Simulation summary

Calculations on RP Sr$_3$Ti$_2$O$_7$ (at equilibrium lattice parameters) with r2SCAN+rVV10 (remark: not checked against measurements) yield an energy relative to 2 perovskite SrTiO3 + 1 rock-salt SrO of -234.1 meV per formula unit.